Computed values

HSE gives tin replacing zirconium in monoclinic ZrO₂ (P2₁/c) (charge -1, spin 1/2, about C1 symmetry, nucleus: O with 3 Zr at 2.13 to 2.23 Å and 1 Sn at 2.34 Å, 2.34 Å from the atom with the most spin) (remark: this charge is never the stable one) a PAW-sphere p spin population of the atom of 0.034 electrons.